Calculated properties

thermal ALD of Cu on Cu(111) from Cu(acac)2, then NH3, then H2, doses: 10 Pa for 2 s then 100 Pa for 10 s then 100 Pa for 10 s, with 5 s purges, acac: acetylacetonate; a mean-field microkinetic model on rev-vdW-DF2 (worse than guessing on published processes) (remark: this model missed its lab check; the precursor already loosens a ligand as it lands; the model has no sink for the precursor's carbon, so any that stays limits growth; no growth of Cu; that may be false, as this functional puts deposition too far uphill); net Cu growth per cycle (200 °C): 0.14 atoms/nm²